Simulation summary

Compound  Space group  Functional  Remark  Result
FeOF  I41/a  HSE06  -  calculated smallest direct gap 3.74 eV
Zn2VO4  P4122  HSE06  -  calculated smallest direct gap 2.80 eV
C5H4CdN10  P-1  HSE06  -  calculated smallest direct gap 3.62 eV; calculated band gap with SOC 3.62 eV
Gd1 K3 Nb2 O8  P-3m1  HSE06  -  calculated smallest direct gap 5.89 eV
Pa1 Se6 Tl2 Tm2  C2/m  HSE06  4f levels left out  calculated smallest direct gap 2.18 eV
Mg1 Rb1 Te3 U1  P21/m  HSE06  -  calculated smallest direct gap 0.91 eV
Cr1 Mn1 Rb2 S4  Fddd  HSE06  -  calculated smallest direct gap 1.93 eV
kieserite (MgSO4·H2O)  -  HSE06  -  calculated smallest direct gap 7.67 eV; calculated band gap with SOC 7.67 eV